Calculated properties

GGA-PBE gives fcc ruthenium a lattice parameter a of 3.810 Å, a crystallographic density D$_{x}$ of 12.14 g/cc, a mean nearest-neighbour distance of 2.694 Å and an average distance from Ru to its 12 nearest neighbors of 2.694 Å. Experimentally, Ru (close-packed hexagonal, P63/mmc) has a density of 12.37 g/cm³ (298 K).